ReCoB [Pnma, no. 62] by TASK (remark: not checked against measurements; the lattice has imaginary phonons at 295 K in one or more functionals) => Fermi surface area summed over both spins 22.8 Å⁻², mean Fermi velocity 2.53 ×10⁵ m/s, density of states at the Fermi level 0.600 states/(eV atom)